Computed values

ωB97M-V/SMD//B3LYP-D4 predicts that the aqueous oxidation of the Ge-H bond of Ge(GeH3)3-H (a cluster model of germanium) by peracetic acid with HF (3 more explicit waters, c(etchant) = 1 mol/L, etchant preassembled, oxidation in one step) (remark: this method missed its lab check; probably too high, as this functional overestimates saddles with a long O-O bond) has an electronic energy of the transition state relative to the separated reactants (Ge-O forms, H-O forms, Ge-H breaks and O-O breaks) of 70.4 kJ/mol.